| crystal | space group | system | functional | remark | result |
|---|---|---|---|---|---|
| Ag3PSe4 | P-43n | neutral P vacancy, 32-atom cell | MS-PBEl | doubtful: the moment doesn't fit the electron count, so bands are partly filled on this k-mesh | net magnetic moment of the simulation cell (spin only) 2.409 Bohr magnetons; highest spin magnetic moment among all atomic sites 0.279 Bohr magnetons |
| NbSn₂S₃Se₃ | #156 | Te incorporated on the Se sublattice (site 1 of 3), 1 in 12 | vdW-DF2 | - | density of states within about 0.4 eV of the Fermi energy 0.356 states/eV per atom |
| 2H-MoSe₂ | - | Na incorporated on the Mo sublattice, 1 in 8 | r2SCAN+D3(BJ) | - | unit cell dimension a 3.344 Å; unit cell dimension c 13.03 Å; mean distance between the dopant and its 6 nearest neighbours 2.693 Å; ΔV/V (per-atom volumes) 2.732 % |
| Mo₃Co₃Al₂(10-10) surface | #155 | 4.0 Å film | DFT-r2SCAN | - | density of states within about 0.2 eV of the Fermi energy 1.096 states/eV per atom |
| Ru₂CoCuAl₂ | #123 | - | HISS | - | theoretical bandgap 0.00 eV |
| Ca3Pd2Sn3 | P-1 | neutral Ca vacancy (14-fold site), 32-atom cell, from the pure elements | DFT-HSE06 | doubtful: it includes the strain energy of another functional's geometry | defect formation energy 2.18 eV |
| NaMoTl₂F₆ | #225 | Pb incorporated on the Tl sublattice, 1 in 6 | DFT-PBEsol | doubtful: the moment doesn't fit the electron count, so bands are partly filled on this k-mesh | net magnetic moment of the simulation cell (spin only) 9.041 Bohr magnetons; highest spin magnetic moment among all atomic sites 1.883 Bohr magnetons |
| LaPtGe₃ | #10 | - | MACE-MPA-0 (machine-learned potential) | - | heat of formation -0.72 eV/atom |